Calculated properties

crystal; system; theory; remark; result
SnO2 (P42/mnm) with Sb on 3.12% of the Sn sites (8.6×10²⁰ cm⁻³); periodic array of neutral dopants, at the undoped r2SCAN lattice; r2SCAN; not checked against measurements; change from spin-orbit coupling in the Fermi level's depth in the band (undoped host with as many electrons in rigid bands) -0.001 eV
amorphous InGaZnO4 (a-InGaZnO4); "O atom (bonded to 1 Ga and 2 Zn; to 1 In, 1 Ga and 2 Zn without the defect; 2.25 Å from the defect) at interstitial H (charge -1; as a hydroxyl; nearest metals Zn at 2.4 Å, Ga at 2.6 Å, In at 2.6 Å, In at 2.9 Å and Zn at 3.2 Å)"; r2SCAN; "not checked against measurements; a learned potential made the glass; it may ionize in a larger cell; metals trap two of the electrons, and in HSE06 such forms are almost never as stable as charge +1; includes a lasting rearrangement of the glass; without the cell's charged background, about 0.2 eV higher per unit of positive charge; with the core hole its sign may differ"; "initial-state O 1s binding-energy shift (relative to its element's mean in the defect-free film) -0.33 eV; initial-state O 1s binding-energy shift (relative to the same atom without the defect) -0.45 eV"
bare Cu(111) slab; "reaction MoO2Cl2 → MoO2Cl* + Cl* at a full inhibitor layer of acetic acid (bound by AcOH → C2H3O2* + ½ H2; 6.7 per nm²), 1.48 nm² cell, gas at 10 Pa"; transition-state theory on rev-vdW-DF2//r2SCAN+rVV10; "not checked against measurements; from a constrained structure, not a true saddle; the inhibitors move aside, over an unknown barrier; the product can fall back, so it assumes a further step that takes 1 s; the top may be a constrained point on the way into the layer; with estimated vibrations"; "log10 of the net rate per site in s⁻¹, ignoring competing reactions (250 °C) -7.9; log10 of the net rate per site in s⁻¹, ignoring competing reactions (400 °C) -9.0; log10 of the net rate per site in s⁻¹, ignoring competing reactions (550 °C) -9.6"
In-substituted Al0.83Sc0.17N in the zinc blende structure, with an In cation site fraction of 8.33%; stress-free, one quasi-random Al36Sc8In4N48 cell; HSE06 on r2SCAN+rVV10 geometries; not checked against measurements; energy relative to the wurtzite phase 67.7 meV per formula unit